DFT results

In-Ga-Zn oxide (amorphous, 2:1:3 metal atomic ratio), O atom (neighbours Zn at 1.92 Å (which has 4 O), Zn at 1.94 Å (4 O), Zn at 1.97 Å (5 O), Zn at 1.98 Å (4 O)), defect-free, melt-quenched sample 7, broadened by 1 eV, energy scale aligned to the experimental peak of ZnO by LAK with a full core hole on r2SCAN geometries (remark: not checked against measurements; a learned potential made the glass) -> O K-edge XAS peak cross-section (1st of 3 peaks) 0.70 Mb, O K-edge XAS peak cross-section (peak 2 of 3) 0.92 Mb, O K-edge XANES intensity at the top of peak 3 of 3 (as a cross section) 0.82 Mb
amorphous In-Ga oxide (In:Ga = 1:5), O atom (neighbours Ga at 1.86 Å (which has 4 O), Ga at 1.91 Å (4 O), Ga at 2.03 Å (4 O); 1.69 Å from the defect) at an O vacancy (charge +2; the missing O was bonded to 3 Ga; nearest metals Ga at 2.2 Å, Ga at 2.3 Å, Ga at 2.3 Å, Ga at 3.4 Å and In at 3.4 Å), 1 eV broadening, energy scale calibrated to ZnO's measured peak by r2SCAN with half a core hole (remark: not checked against measurements; a learned potential made the glass) -> O K-edge XAS peak cross-section (1st of 3 peaks) 1.42 Mb, O K-edge XAS peak cross-section (peak 2 of 3) 0.77 Mb, O K-edge XANES intensity at the top of peak 3 of 3 (as a cross section) 0.54 Mb
In-Ga-Zn oxide (amorphous, 1:1:2 metal atomic ratio), O atom (neighbours Zn at 1.95 Å (which has 4 O), Zn at 2.00 Å (4 O), Zn at 2.04 Å (4 O), Zn at 2.07 Å (4 O)), defect-free, melt-quenched sample 6, broadened by 1 eV, energy scale aligned to the experimental peak of ZnO by r2SCAN with a full core hole (remark: not checked against measurements; a learned potential made the glass) -> O K-edge XAS peak cross-section (1st of 2 peaks) 1.06 Mb, O K-edge XAS peak cross-section (peak 2 of 2) 0.50 Mb
amorphous indium gallium oxide with an atomic In:Ga ratio of 3:1, O atom (neighbours In at 2.06 Å (which has 6 O), In at 2.06 Å (5 O), In at 2.17 Å (6 O)), defect-free, melt-quenched sample 8, broadened by 1 eV, energy scale aligned to the experimental peak of ZnO by r2SCAN with half a core hole (remark: not checked against measurements; a learned potential made the glass) -> O K-edge XAS peak cross-section (1st of 2 peaks) 1.04 Mb, O K-edge XAS peak cross-section (peak 2 of 2) 1.01 Mb
amorphous indium gallium oxide with an atomic In:Ga ratio of 1:2, O atom (neighbours Ga at 1.86 Å (which has 4 O), Ga at 1.91 Å (4 O), In at 2.16 Å (5 O)), defect-free, melt-quenched sample 1, broadened by 1 eV, energy scale aligned to the experimental peak of ZnO by LAK with a full core hole on r2SCAN geometries (remark: not checked against measurements; a learned potential made the glass) -> O K-edge XAS peak cross-section (1st of 3 peaks) 1.37 Mb, O K-edge XAS peak cross-section (peak 2 of 3) 0.79 Mb, O K-edge XANES intensity at the top of peak 3 of 3 (as a cross section) 0.74 Mb
amorphous In2O3 (a-In2O3), O atom (of a hydroxyl; neighbours In at 2.12 Å (which has 5 O), In at 2.19 Å (6 O); H at 0.988 Å; 0.99 Å from the defect) at interstitial H (charge +1; as a hydroxyl; nearest metals In at 2.5 Å, In at 2.6 Å, In at 2.7 Å, In at 2.8 Å and In at 3.0 Å), broadening of 1 eV, energy axis shifted so the ZnO peak matches experiment by r2SCAN with half a core hole (remark: not checked against measurements; a learned potential made the glass) -> O K-edge XAS peak cross-section (1st of 2 peaks) 0.66 Mb, O K-edge XAS peak cross-section (peak 2 of 2) 1.29 Mb
amorphous gallium zinc oxide with an atomic Ga:Zn ratio of 2:1, O atom (neighbours Ga at 1.85 Å (which has 4 O), Ga at 1.87 Å (3 O), Zn at 2.17 Å (6 O); 2.92 Å from the defect) at an O vacancy (charge 0; the missing O was bonded to 2 Ga and 1 Zn; nearest metals Ga at 1.5 Å, Ga at 1.7 Å, Zn at 2.2 Å, Ga at 3.2 Å and Ga at 3.3 Å), broadening of 1 eV, energy axis shifted so the ZnO peak matches experiment by r2SCAN with a full core hole (remark: not checked against measurements; a learned potential made the glass) -> O K-edge XAS peak cross-section (1st of 2 peaks) 0.90 Mb, O K-edge XAS peak cross-section (peak 2 of 2) 0.59 Mb
amorphous In-Ga-Zn oxide (In:Ga:Zn = 1:4:1), O atom (neighbours Ga at 1.94 Å (which has 4 O), Ga at 1.95 Å (4 O), Ga at 2.06 Å (5 O), Zn at 2.31 Å (5 O)), defect-free, quenched sample 1, 1 eV broadening, energy scale calibrated to ZnO's measured peak by r2SCAN with half a core hole (remark: not checked against measurements; a learned potential made the glass) -> maximum cross section σ_max of the sole O K-edge absorption peak 1.45 Mb
amorphous Ga-Zn oxide (Ga:Zn = 1:2), O atom (of a hydroxyl; neighbours Ga at 1.88 Å (which has 4 O), Zn at 1.98 Å (4 O), Zn at 2.24 Å (5 O); H at 1.003 Å; 1.0 Å from the defect) at interstitial H (charge +1; as a hydroxyl; nearest metals Ga at 2.4 Å, Zn at 2.5 Å, Zn at 2.5 Å, Zn at 2.6 Å and Zn at 2.8 Å), 1 eV broadening, energy scale calibrated to ZnO's measured peak by r2SCAN with half a core hole (remark: not checked against measurements; a learned potential made the glass; includes a lasting rearrangement of the glass) -> O K-edge XAS peak cross-section (1st of 2 peaks) 0.97 Mb, O K-edge XAS peak cross-section (peak 2 of 2) 1.74 Mb
amorphous In-Ga-Zn oxide (In:Ga:Zn = 2:3:1), O atom (neighbours Ga at 1.85 Å (which has 4 O), Zn at 1.98 Å (5 O), In at 2.07 Å (4 O)), defect-free, quenched sample 2, 1 eV broadening, energy scale calibrated to ZnO's measured peak by r2SCAN with a full core hole (remark: not checked against measurements; a learned potential made the glass) -> O K-edge XAS peak cross-section (1st of 3 peaks) 1.24 Mb, O K-edge XAS peak cross-section (peak 2 of 3) 0.77 Mb, O K-edge XANES intensity at the top of peak 3 of 3 (as a cross section) 0.46 Mb
amorphous In-Zn oxide (In:Zn = 2:1), O atom (neighbours Zn at 1.91 Å (which has 5 O), Zn at 1.92 Å (4 O), In at 2.24 Å (4 O); 3.1 Å from the defect) at an O vacancy (charge 0; the missing O was bonded to 3 In; nearest metals In at 1.3 Å, In at 1.7 Å, In at 3.4 Å, Zn at 3.5 Å and In at 3.5 Å), 1 eV broadening, energy scale calibrated to ZnO's measured peak by r2SCAN with half a core hole (remark: not checked against measurements; a learned potential made the glass; the structure isn't a minimum in HSE06; it may ionize in a larger cell; includes a lasting rearrangement of the glass) -> O K-edge XAS peak cross-section (1st of 2 peaks) 0.98 Mb, O K-edge XAS peak cross-section (peak 2 of 2) 0.76 Mb
amorphous In-Ga-Zn oxide (In:Ga:Zn = 2:1:1), O atom (neighbours In at 2.03 Å (which has 5 O), In at 2.10 Å (6 O), In at 2.12 Å (6 O)), defect-free, quenched sample 6, 1 eV broadening, energy scale calibrated to ZnO's measured peak by r2SCAN with a full core hole (remark: not checked against measurements; a learned potential made the glass) -> O K-edge XAS peak cross-section (1st of 3 peaks) 1.07 Mb, O K-edge XAS peak cross-section (peak 2 of 3) 0.83 Mb, O K-edge XANES intensity at the top of peak 3 of 3 (as a cross section) 0.42 Mb
amorphous Ga-Zn oxide (Ga:Zn = 5:1), mean spectrum of 8 random O atoms, defect-free, quenched sample 6, 1 eV broadening, energy scale calibrated to ZnO's measured peak by r2SCAN with a full core hole (remark: not checked against measurements; a learned potential made the glass) -> maximum cross section σ_max of the sole O K-edge absorption peak 1.12 Mb
underdense amorphous InGaZnO4 of density 5.53 g/cm³, O atom (neighbours Zn at 1.96 Å (which has 4 O), In at 2.05 Å (6 O), In at 2.07 Å (6 O)), defect-free, melt-quenched sample 8, broadened by 1 eV, energy scale aligned to the experimental peak of ZnO by LAK with a full core hole on r2SCAN geometries (remark: not checked against measurements; a learned potential made the glass) -> O K-edge XAS peak cross-section (1st of 3 peaks) 1.00 Mb, O K-edge XAS peak cross-section (peak 2 of 3) 0.75 Mb, O K-edge XANES intensity at the top of peak 3 of 3 (as a cross section) 0.63 Mb
amorphous indium zinc oxide with an atomic In:Zn ratio of 5:1, O atom (neighbours Zn at 1.94 Å (which has 4 O), In at 2.05 Å (5 O), In at 2.20 Å (6 O), In at 2.27 Å (6 O)), defect-free, melt-quenched sample 7, broadened by 1 eV, energy scale aligned to the experimental peak of ZnO by LAK with a full core hole on r2SCAN geometries (remark: not checked against measurements; a learned potential made the glass) -> O K-edge XAS peak cross-section (1st of 3 peaks) 0.80 Mb, O K-edge XAS peak cross-section (peak 2 of 3) 0.73 Mb, O K-edge XANES intensity at the top of peak 3 of 3 (as a cross section) 0.43 Mb
amorphous In-Ga-Zn oxide (In:Ga:Zn = 1:2:1), O atom (of a hydroxyl; neighbours Ga at 2.03 Å (which has 5 O), Zn at 2.04 Å (4 O), In at 2.16 Å (6 O); H at 0.994 Å; 0.99 Å from the defect) at interstitial H (charge +1; as a hydroxyl; nearest metals Zn at 2.4 Å, Ga at 2.5 Å, In at 2.7 Å, Zn at 2.8 Å and Zn at 2.9 Å), 1 eV broadening, energy scale calibrated to ZnO's measured peak by r2SCAN with a full core hole (remark: not checked against measurements; a learned potential made the glass) -> O K-edge XAS peak cross-section (1st of 3 peaks) 1.10 Mb, O K-edge XAS peak cross-section (peak 2 of 3) 1.38 Mb, O K-edge XANES intensity at the top of peak 3 of 3 (as a cross section) 1.06 Mb
amorphous indium gallium oxide with an atomic In:Ga ratio of 1:1, O atom (neighbours Ga at 1.87 Å (which has 4 O), Ga at 2.00 Å (5 O), In at 2.11 Å (4 O), In at 2.56 Å (5 O)), defect-free, melt-quenched sample 5, broadened by 1 eV, energy scale aligned to the experimental peak of ZnO by LAK with a full core hole on r2SCAN geometries (remark: not checked against measurements; a learned potential made the glass) -> O K-edge XAS peak cross-section (1st of 2 peaks) 0.81 Mb, O K-edge XAS peak cross-section (peak 2 of 2) 0.89 Mb
amorphous In-Ga-Zn oxide (In:Ga:Zn = 3:2:1), O atom (neighbours Ga at 1.91 Å (which has 4 O), Zn at 2.02 Å (4 O), In at 2.16 Å (6 O), In at 2.37 Å (6 O)), defect-free, quenched sample 7, 1 eV broadening, energy scale calibrated to ZnO's measured peak by LAK with a full core hole on r2SCAN geometries (remark: not checked against measurements; a learned potential made the glass) -> O K-edge XAS peak cross-section (1st of 3 peaks) 1.33 Mb, O K-edge XAS peak cross-section (peak 2 of 3) 0.71 Mb, O K-edge XANES intensity at the top of peak 3 of 3 (as a cross section) 0.52 Mb
In-Ga-Zn oxide (amorphous, 5:1:6 metal atomic ratio), O atom (neighbours Ga at 1.90 Å (which has 4 O), Zn at 2.01 Å (4 O), In at 2.08 Å (5 O), Zn at 2.18 Å (5 O)), defect-free, melt-quenched sample 5, broadened by 1 eV, energy scale aligned to the experimental peak of ZnO by r2SCAN with half a core hole (remark: not checked against measurements; a learned potential made the glass) -> O K-edge XAS peak cross-section (1st of 2 peaks) 1.23 Mb, O K-edge XAS peak cross-section (peak 2 of 2) 0.75 Mb
In-Ga-Zn oxide (amorphous, 1:1:4 metal atomic ratio), O atom (neighbours Ga at 1.90 Å (which has 4 O), Zn at 2.03 Å (4 O), Zn at 2.14 Å (4 O), In at 2.17 Å (4 O)), defect-free, melt-quenched sample 6, broadened by 1 eV, energy scale aligned to the experimental peak of ZnO by r2SCAN with a full core hole (remark: not checked against measurements; a learned potential made the glass) -> O K-edge XAS peak cross-section (1st of 3 peaks) 1.31 Mb, O K-edge XAS peak cross-section (peak 2 of 3) 0.89 Mb, O K-edge XANES intensity at the top of peak 3 of 3 (as a cross section) 0.41 Mb
amorphous In-Zn oxide (In:Zn = 1:1), O atom (neighbours Zn at 1.95 Å (which has 4 O), In at 2.07 Å (5 O), In at 2.14 Å (6 O), In at 2.25 Å (5 O); 2.55 Å from the defect) at an O vacancy (charge 0; the missing O was bonded to 3 In and 1 Zn; nearest metals Zn at 1.6 Å, In at 2.0 Å, In at 2.0 Å, In at 2.9 Å and In at 3.1 Å), 1 eV broadening, energy scale calibrated to ZnO's measured peak by LAK with a full core hole on r2SCAN geometries (remark: not checked against measurements; a learned potential made the glass) -> O K-edge XAS peak cross-section (1st of 5 peaks) 0.85 Mb, O K-edge XAS peak cross-section (peak 2 of 5) 1.05 Mb, O K-edge XANES intensity at the top of peak 3 of 5 (as a cross section) 0.51 Mb, O K-edge absorption cross section at the 4th of 5 peaks 0.48 Mb, O K-edge absorption cross section at the 5th of 5 peaks 0.41 Mb
amorphous indium zinc oxide with an atomic In:Zn ratio of 1:3, O atom (neighbours Zn at 1.88 Å (which has 3 O), Zn at 1.95 Å (4 O), In at 2.10 Å (5 O)), defect-free, melt-quenched sample 6, broadened by 1 eV, energy scale aligned to the experimental peak of ZnO by LAK with a full core hole on r2SCAN geometries (remark: not checked against measurements; a learned potential made the glass) -> O K-edge XAS peak cross-section (1st of 5 peaks) 0.74 Mb, O K-edge XAS peak cross-section (peak 2 of 5) 0.81 Mb, O K-edge XANES intensity at the top of peak 3 of 5 (as a cross section) 0.84 Mb, O K-edge absorption cross section at the 4th of 5 peaks 0.47 Mb, O K-edge absorption cross section at the 5th of 5 peaks 0.40 Mb
amorphous indium zinc oxide with an atomic In:Zn ratio of 1:2, O atom (neighbours Zn at 1.92 Å (which has 4 O), Zn at 1.94 Å (4 O), In at 2.15 Å (6 O)), defect-free, melt-quenched sample 7, broadened by 1 eV, energy scale aligned to the experimental peak of ZnO by LAK with a full core hole on r2SCAN geometries (remark: not checked against measurements; a learned potential made the glass) -> O K-edge XAS peak cross-section (1st of 3 peaks) 1.01 Mb, O K-edge XAS peak cross-section (peak 2 of 3) 0.65 Mb, O K-edge XANES intensity at the top of peak 3 of 3 (as a cross section) 0.43 Mb
In-Ga-Zn oxide (amorphous, 2:2:1 metal atomic ratio), O atom (of a hydroxyl; neighbours Ga at 1.87 Å (which has 4 O), Ga at 2.05 Å (5 O); H at 0.997 Å; 1.0 Å from the defect) at interstitial H (charge +1; as a hydroxyl; nearest metals Ga at 2.2 Å, Ga at 2.5 Å, Ga at 2.7 Å, In at 2.8 Å and Ga at 3.3 Å), broadening of 1 eV, energy axis shifted so the ZnO peak matches experiment by LAK with a full core hole on r2SCAN geometries (remark: not checked against measurements; a learned potential made the glass) -> O K-edge XAS peak cross-section (1st of 3 peaks) 1.06 Mb, O K-edge XAS peak cross-section (peak 2 of 3) 1.29 Mb, O K-edge XANES intensity at the top of peak 3 of 3 (as a cross section) 0.82 Mb
amorphous indium zinc oxide with an atomic In:Zn ratio of 1:5, O atom (neighbours Zn at 1.88 Å (which has 4 O), Zn at 1.90 Å (4 O), Zn at 1.94 Å (4 O)), defect-free, melt-quenched sample 6, broadened by 1 eV, energy scale aligned to the experimental peak of ZnO by r2SCAN with half a core hole (remark: not checked against measurements; a learned potential made the glass) -> O K-edge XAS peak cross-section (1st of 2 peaks) 1.07 Mb, O K-edge XAS peak cross-section (peak 2 of 2) 0.72 Mb
amorphous gallium zinc oxide with an atomic Ga:Zn ratio of 1:1, O atom (neighbours Ga at 1.89 Å (which has 4 O), Ga at 1.90 Å (4 O), Ga at 1.99 Å (4 O), Zn at 2.48 Å (4 O); 2.62 Å from the defect) at an O vacancy (charge +2; the missing O was bonded to 1 Ga and 3 Zn; nearest metals Ga at 2.2 Å, Zn at 2.7 Å, Zn at 2.8 Å, Zn at 2.8 Å and Zn at 3.1 Å), broadening of 1 eV, energy axis shifted so the ZnO peak matches experiment by r2SCAN with a full core hole (remark: not checked against measurements; a learned potential made the glass; includes a lasting rearrangement of the glass) -> maximum cross section σ_max of the sole O K-edge absorption peak 1.71 Mb
amorphous gallium zinc oxide with an atomic Ga:Zn ratio of 1:5, mean spectrum of 8 random O atoms, defect-free, melt-quenched sample 1, broadened by 1 eV, energy scale aligned to the experimental peak of ZnO by r2SCAN with half a core hole (remark: not checked against measurements; a learned potential made the glass) -> O K-edge XAS peak cross-section (1st of 2 peaks) 1.10 Mb, O K-edge XAS peak cross-section (peak 2 of 2) 1.22 Mb
In-Ga-Zn oxide (amorphous, 5:1:3 metal atomic ratio), O atom (of a hydroxyl; neighbours Zn at 2.20 Å (which has 5 O), In at 2.25 Å (6 O), In at 2.32 Å (5 O), In at 2.46 Å (6 O); H at 0.975 Å; 0.98 Å from the defect) at interstitial H (charge +1; as a hydroxyl; nearest metals Zn at 2.6 Å, In at 2.6 Å, In at 2.7 Å, In at 2.7 Å and In at 2.8 Å), broadening of 1 eV, energy axis shifted so the ZnO peak matches experiment by r2SCAN with half a core hole (remark: not checked against measurements; a learned potential made the glass) -> O K-edge XAS peak cross-section (1st of 2 peaks) 0.63 Mb, O K-edge XAS peak cross-section (peak 2 of 2) 1.56 Mb